DFT results

Formula	Space group	Case	Theory	Remark	p-orbital spin population in the atom's PAW sphere [electrons]
θ-aluminium oxide	-	magnesium–silicon complex (Mg_{Al}–Si_{Al}), charge +1, spin 1/2, on the Al site with 4 O at a mean 1.77 Å and the Al site with 6 O at a mean 1.93 Å, about C1 symmetry, nucleus: O with 3 Al at 1.76 to 1.89 Å, 2.96 Å from the atom with the most spin	HSE06	HSE06, which gave the structure, may spread the hole too far	0.030
4H-carborundum	P63mc	oxygen–sulfur complex (O_{C}–S_{C}), 4H polytype, charge +1, spin 1/2, on the hexagonal site of C and the hexagonal site of C, about C1 symmetry, nucleus: O with 3 Si at 1.77 to 1.87 Å, part of the defect, 1.81 Å from the atom with the most spin	HSE06	probably depends on the cell's size; sensitive to the k-mesh	0.003
w-aluminium nitride	-	yttrium–nitrogen complex (Y_{Al}–N_{i}), charge +2, spin 1/2, about C1 symmetry, nucleus: N with 4 Al at 1.86 to 1.89 Å, 2.69 Å from the atom with the most spin	HSE06	-	0.035
magnesia	Fm-3m	titanium–vacancy complex (Ti_{Mg}–V_{Mg}), charge +2, spin 1, about C2v symmetry, nucleus: O with 5 Mg at 2.04 to 2.07 Å, 3.03 Å from the atom with the most spin, mean of 2 alike	HSE06	HSE06, which gave the structure, may spread the hole too far	0.107
tetragonal germanium oxide	-	germanium-site copper (Cu_{Ge}), charge 0, spin 3/2, about Cs symmetry, nucleus: O with 3 Ge at 1.87 to 1.93 Å, 4.44 Å from the atom with the most spin, mean of 2 alike	HSE06	-	0.023
quartz (silicon dioxide)	P3221	hafnium–tin complex (Hf_{Si}–Sn_{Si}), charge -1, spin 1/2, about C1 symmetry, nucleus: O with 1 Si at 1.59 Å and 1 Sn at 1.99 Å, 1.99 Å from the atom with the most spin	HSE06	a lower, rearranged state exists	0.044
A-type lanthanum(III) oxide	-	germanium–silicon complex (Ge_{La}–Si_{La}), charge +1, spin 1/2, about C1 symmetry, nucleus: O with 5 La at 2.42 to 2.81 Å, 3.3 Å from the atom with the most spin, mean of 2 alike	HSE06	this charge is never the stable one	0.020
monoclinic zirconium oxide	-	zirconium-site ruthenium (Ru_{Zr}), charge +2, spin 1, about C1 symmetry, nucleus: O with 1 Ru at 2.11 Å, 3 Zr at 2.22 to 2.32 Å and 2 O at 2.38 to 2.40 Å, 2.11 Å from the atom with the most spin	HSE06	the ground state is unsure	-0.042
monoclinic HfO2	P21/c	In on Hf's site next to In on Hf's site, charge -1, spin 1/2, about C1 symmetry, nucleus: O with 2 Hf at 2.01 to 2.04 Å and 1 In at 2.22 Å, 2.74 Å from the atom with the most spin	HSE06	this charge is never the stable one	0.031
rutile titania	P42/mnm	titanium-site nickel (Ni_{Ti}), charge +2, spin 1, about Cs symmetry, nucleus: O with 1 Ni at 1.86 Å and 2 Ti at 2.20 to 2.22 Å, with the most spin, mean of 2 alike	HSE06	a lower, rearranged state exists; the ground state is unsure	0.739
HfZrO4	Pc	Pt on Hf's site, polar orthorhombic phase, Hf and Zr in alternate (001) planes, charge -3, spin 1/2, about C1 symmetry, nucleus: O with 2 Zr at 2.08 to 2.13 Å and 1 Hf at 2.14 Å, 2.71 Å from the atom with the most spin	HSE06	this charge is never the stable one	0.004
bixbyite In2O3	Ia-3	P on O's site, charge +2, spin 1/2, about C1 symmetry, nucleus: O with 4 In at 2.13 to 2.25 Å, 2.95 Å from the atom with the most spin	HSE06	this charge is never the stable one	0.039
tetragonal strontium titanium oxide	-	fluorine–magnesium complex (F_{O}–Mg_{Ti}), charge 0, spin 1/2, on the O site with 4 Sr and 2 Ti at a mean 2.49 Å, about C1 symmetry, nucleus: O with 2 Ti at 1.92 to 2.07 Å and 2 Sr at 2.62 to 2.72 Å, 2.57 Å from the atom with the most spin	HSE06	this charge is never the stable one; some of the distortion may be the host's own	0.127
β-gallia	C2/m	sulfur–vacancy complex (S_{O}–V_{Ga}), charge 0, spin 1/2, on the Ga site with 4 O at a mean 1.84 Å and the O site with 3 Ga at a mean 1.87 Å, about C1 symmetry, nucleus: O with 3 Ga at 1.83 to 1.99 Å, 3.14 Å from the atom with the most spin	HSE06	a lower, rearranged state exists	0.018
cubic yttrium(III) oxide	-	fluorine–vacancy complex (F_{O}–V_{Y}), charge -1, spin 1/2, on the Y site with 6 O at a mean 2.28 Å, about C1 symmetry, nucleus: O with 3 Y at 2.28 to 2.40 Å, with the most spin	HSE06	this charge is never the stable one	0.686
cassiterite (stannic oxide)	-	tin-site manganese (Mn_{Sn}), charge +1, spin 2, about C2v symmetry, nucleus: O with 1 Mn at 1.85 Å and 2 Sn at 2.11 Å, 1.85 Å from the atom with the most spin	HSE06	-	-0.021